{"compound": "rhombohedral Be17Nb2", "space_group": "R-3m, #166", "method": "r2SCAN, from the Fermi surface", "⟨ħω_p⟩ [eV]": 4.44}
{"compound": "trigonal InBiTe(10-13) surface", "space_group": "P-3m1, #164", "method": "r2SCAN+rVV10", "γ_surf [J/m2]": 0.5}
{"compound": "tetragonal AlGaBaS4", "space_group": "P4/nbm, #125", "method": "DFT-r2SCAN", "average volume per atom [A^3/atom]": 26}
{"compound": "AgCr2Te4", "space_group": "Fd-3m", "method": "DFT-r2SCAN", "B0 [GPa]": 55}
{"compound": "tetragonal CuLa3N3", "space_group": "P4/mmm, #123", "method": "r2SCAN, with the LDA for the positron", "positron lifetime in the defect-free lattice [ps]": 151}
{"compound": "In2GeSe4", "space_group": "C2/m", "method": "DFT-r2SCAN", "formation energy per atom [eV/atom]": -0.5}
{"compound": "rhombohedral AlCdAsSe", "space_group": "R3m, #160", "system": "substitutional Tl impurity at the Cd site (Tl_{Cd})", "method": "the study of a defect (r2SCAN+rVV10, against HSE06's band edges, with one trapped carrier's self-interaction removed)", "defect formation enthalpy at mid-gap EF under the growth conditions most favourable to the defect [eV]": 0.89}
{"compound": "Zr8N5", "space_group": "P-4m2", "method": "DFT-r2SCAN", "net magnetic moment μ [μB/atom]": 0.0}